First-principles data

* zinc blende beryllium sulfide [F-43m, #216]: HSE12s calculated minimum direct energy gap 6.902 eV
* BiGaTeO6 [P312]: PBEsol lowest optical phonon frequency at Γ (imaginary shown as negative) 105.0 cm⁻¹, mean electronic dielectric constant ε_∞ 5.215, n_avg (long-wavelength limit, mean over directions) 2.284, refractive index difference n_e − n_o 0.012
* B2 Fe1 La2 Ni1 Rh4 [I4/mmm, #139]: r2SCAN density of states within about 0.2 eV of the Fermi energy 0.289 states/eV per atom, DOS spin polarization near E_F -58.10 %, largest local magnetic moment (spin contribution) 2.311 Bohr magnetons
* Mg1 Pb1 S3 Sn1 [Imm2, #44]: mBEEF E_f -0.8 eV per atom
* Ca3 Ge1 S8 Sr3 [R-3m, #166]: LDA (remark: doubtful: it includes the strain energy of another functional's geometry) E_f -1.9 eV per atom
* O3 Se1 Sn1 Sr2 [Ama2, #40]: MACE-MPA-0 (machine-learned potential) lowest optical phonon frequency at Γ (imaginary shown as negative) -49.68 cm⁻¹
* Ag1 Au1 N4 Te2 [P-1, #2], uniaxial [010] strain of +1.5%, laterally clamped: HISS (remark: doubtful: a control may not isolate what it is meant to, or may not be quite as described) calculated minimum direct energy gap 1.206 eV
* Be4 Cd1 S2 Se3 [Imm2, #44], uniaxial strain ε = -1.5% along [010]: HSE06 calculated minimum direct energy gap 3.021 eV
* Pd3Au [I4/mmm]: optB88-vdW (remark: without LO-TO splitting) highest-frequency Γ mode without LO–TO splitting 198 cm⁻¹
* Ga2 Ni2 Si1 [P-3m1, #164]: PET-OMat-S (machine-learned potential) incompressibility 133 GPa
* rock salt lead telluride [Fm-3m, #225], uniaxial [111] strain of +3.6%, laterally clamped: r2SCAN average nearest-neighbor distance 3.307 Å, smallest first-neighbour distance of lead 3.307 Å, first-shell Pb bond distance (max.) 3.307 Å
* Rh3 V1 [R-3m, #166]: HSE12s calculated band gap 0.0 eV
* Al2 O5 S1 Si2 [Cm, #8]: PBEsol mean atomic volume 12 Å^3/atom
* Mg2 N2 Sr1 [P-3m1, #164], uniaxial [1-100] strain of +1.5%, laterally clamped: AM05 energy difference ΔE with respect to the unstrained lattice 1.771 meV atom⁻¹, uniaxial stress (tension positive) 2.797 GPa
* I1 Mg1 Sb1 Se2 [C2/m, #12], uniaxial strain ε = +1.6% along [100]: r2SCAN a 13.76 Å, lattice constant b 4.043 Å, length of lattice vector c 10.33 Å, ρ_calc 4.983 g cm⁻³, average nearest-neighbor distance 2.700 Å, smallest first-neighbour distance of iodine 2.847 Å
* Al3 Rh2 Ru1 [P4/mmm, #123]: PBEsol (remark: without LO-TO splitting) highest-frequency Γ mode without LO–TO splitting 397 cm⁻¹
* Ni2 Si2 Ti1 [I4/mmm, #139], under 10 GPa: r2SCAN mean atomic volume 12 Å^3/atom
* I1 La1 O4 Sb2 [P4/mmm, #123]: SCAN mean atomic volume 18 Å^3/atom
* Al6 In1 P7 [Imm2, #44]: PBEsol polycrystalline longitudinal sound velocity 7.144 km/s, polycrystalline transverse sound velocity 3.956 km/s, Debye temperature from elastic constants 475.0 K
* B1 Nb2 Sb1 [P63/mmc, #194]: PBEsol density of states within about 0.2 eV of the Fermi energy 0.354 states/eV per atom
* In2 N4 Sc1 Y1 [I4/mmm, #139], under 8 GPa: PET-OMAD-S (machine-learned potential) lowest optical phonon frequency at Γ (imaginary shown as negative) 107.1 cm⁻¹
* SrAl2SiSn [P3m1]: N12 mean atomic volume 24 Å^3/atom
* tetrapalladium sulfide [P-421c, #114]: PET-OMat-S (machine-learned potential) mean atomic volume 15 Å^3/atom
* B4 Co4 Fe2 Ni1 Pt1 [Amm2, #38]: PET-OMat-S (machine-learned potential) mean atomic volume 9 Å^3/atom
* Al1 B8 Sc3 [P6/mmm, #191]: r2SCAN C33 405.9 GPa, C44 146.3 GPa, maximum zone-centre vibrational frequency of the computational cell 851.3 cm⁻¹, mixing energy relative to ScB2 and AlB2 in the P6/mmm structure -11.94 meV atom⁻¹, Poisson's ratio ν_H in the Hill approximation 0.145, polycrystalline longitudinal sound velocity 11.18 km/s
* ZrNiAl-type LaPdSn, uniaxial strain ε = +4.5% along [11-20]: HSE06 (remark: without LO-TO splitting) highest-frequency Γ mode without LO–TO splitting 168 cm⁻¹
* chalcopyrite silver gallium telluride: MACE-MPA-0 (machine-learned potential) lowest optical phonon frequency at Γ (imaginary shown as negative) 33.56 cm⁻¹
* Ge2 Mo1 Sn1 [Pmc21, #26], keeping the SnPbGe2 lattice: AM05 density of states within about 0.2 eV of the Fermi energy 0.800 states/eV per atom, DOS spin polarization near E_F 5.82 %, largest local magnetic moment (spin contribution) 0.647 Bohr magnetons
* Mo1 Ta1 W2 [P2/m, #10]: SevenNet-0 (machine-learned potential) lowest optical phonon frequency at Γ (imaginary shown as negative) 74.84 cm⁻¹
* ferrous pyrophosphate [C2/m, #12]: mTASK largest local magnetic moment (spin contribution) 3.787 Bohr magnetons
* ordered In0.6Al0.4Sb0.4As0.6 [R3m, #160], uniaxial strain ε = -2% along [1-100]: HSE06 energy difference ΔE with respect to the unstrained lattice 3.179 meV atom⁻¹, uniaxial stress (tension positive) -1.697 GPa
* Al4 As1 N2 P1 [R3m, #160]: PBEsol (remark: without LO-TO splitting) highest-frequency Γ mode without LO–TO splitting 688 cm⁻¹